At the DFT-PBEsol level, orthorhombic ZrTiO4 (zirconium titanate) (space group Pmc21) (remark: doubtful: the cell and its end members may not have kept one structure) shows an energy of mixing from TiO2 and ZrO2 in the Pnma structure of 34.45 meV/atom.